{"formula": "O12SrW4", "sg": "Im-3m, No. 229", "case": "C_i^{×} defect, 34-atom cell, from the pure elements", "xc": "optB88-vdW", "remark": "doubtful: it includes the strain energy of another functional's geometry", "E_form [eV]": 8.48}
{"formula": "Cd4S3Te3Zn2", "sg": "P3m1, No. 156", "case": "O_i^{×} defect, 36-atom cell, from the pure elements", "xc": "TM", "remark": "doubtful: it includes the strain energy of another functional's geometry", "E_form [eV]": -0.48}